Calculated properties

malayaite (CaSnSiO$_{5}$), (1 1 $\bar{2}$) surface, O termination above O and O, from the bulk band edges by hybrid DFT (HSE06) → electron affinity (EA) 4.09 eV
PdSiSe$_{3}$(2 0 $\bar{1}$) in #12, Se termination above Pd, from the bulk band edges by hybrid DFT (HSE06) → electron affinity (EA) 4.29 eV
ErSF(0 0 1) in #129, S termination above Er, from the bulk band edges by hybrid DFT (HSE06) (remark: 4f levels left out) → electron affinity (EA) 5.02 eV
ordered GaAs$_{0.25}$P$_{0.75}$(1 0 0) in #215, a half layer of Ga termination above 2 P, from the bulk band edges by hybrid DFT (HSE06) → electron affinity (EA) 3.27 eV